First-principles data

r²SCAN predicts that Sr4(CN2)N2 [Pnma] has a N a-axis RMS displacement at 298 K of 0.113 angstrom, a root-mean-square displacement of nitrogen atoms along b at 298 K of 0.134 angstrom and a root-mean-square displacement of nitrogen along the c axis at 298 K of 0.140 angstrom.
r²SCAN predicts that NaZnHP2O7 [P-1] has a H a-axis RMS displacement at 298 K of 0.153 angstrom, a root-mean-square displacement of hydrogen atoms along b at 298 K of 0.138 angstrom, a root-mean-square displacement of hydrogen along the c axis at 298 K of 0.136 angstrom, a P a-axis RMS displacement at 298 K of 0.074 angstrom, a root-mean-square displacement of phosphorus atoms along b at 298 K of 0.073 angstrom and a root-mean-square displacement of phosphorus along the c axis at 298 K of 0.080 angstrom.